[r2SCAN+rVV10] Rb₃HBrCl (No. 11): ΔEf = -1.49 eV per atom
[r²SCAN] AgAuO₂ (No. 98): ΔEf = -0.15 eV per atom
[r²SCAN] HfZrCS (P-3m1): ΔEf = -1.52 eV per atom
[r²SCAN] Y₂AuAl₆Ge₄ (No. 166): ΔEf = -0.50 eV per atom
[r2SCAN+rVV10] KBr2F8 (C2/m): ΔEf = -1.37 eV per atom
[r²SCAN] La₂IrCu (No. 11): ΔEf = -0.54 eV per atom
[r²SCAN] MgAl₇ (No. 225): ΔEf = 0.01 eV per atom
[r²SCAN] MgTiSiO₅ (No. 1): ΔEf = -3.11 eV per atom
[r2SCAN+rVV10] Rb6MgBr8 (Fm-3m): ΔEf = -1.91 eV per atom
[r2SCAN+rVV10] Rb₃Tm₃ThTe₈ (No. 166): ΔEf = -1.58 eV per atom
[r²SCAN] Ba₂PtCmO₆ (No. 225): ΔEf = -2.41 eV per atom
[r2SCAN+U+rVV10] TlFeI₃ (No. 62): ΔEf = -0.56 eV per atom
[r²SCAN] Co₂Se₃ (No. 167): ΔEf = -0.29 eV per atom
[r2SCAN+rVV10] Rb₂Tl₃GaBr₆ (No. 12): ΔEf = -1.19 eV per atom
[r²SCAN] Ca₂Ni₃CuAs₄ (No. 115): ΔEf = -0.69 eV per atom
[r²SCAN] YPdAl₃ (No. 11): ΔEf = -0.70 eV per atom
[r²SCAN] InOF (Pbcm): ΔEf = -2.27 eV per atom
[r2SCAN+rVV10] PaI₂Br₂ (No. 55): ΔEf = -1.35 eV per atom
[r²SCAN] Y₇Fe₂Te₂ (No. 44): ΔEf = -0.53 eV per atom
[r2SCAN+U] CuFeAlO₄ (No. 20): ΔEf = -1.97 eV per atom
[r²SCAN] MnCoB (No. 51): ΔEf = -0.38 eV per atom
[r2SCAN+rVV10] RbPuGeS4 (P-1): ΔEf = -1.37 eV per atom
[r²SCAN] YVNi₂Sn₂ (No. 31): ΔEf = -0.42 eV per atom
[r²SCAN] La₂NiRu (No. 11): ΔEf = -0.25 eV per atom